We ran PBE0 on LiCa7Mg15GaO24 (space group P3m1) and found that its E_form is -2.72 eV/atom.

We ran DFT-r2SCAN on Ti2TaCN2 (space group I4/mmm) and found that its E_form is -1.48 eV/atom.

When Ba2Cu5Si2 (space group C2/m) is calculated with DFT-r2SCAN, the E_form is -0.11 eV/atom.

When CoSeO3·H2O (space group P2_1/c) is calculated with r2SCAN+U+rVV10, the E_form is -1.09 eV/atom.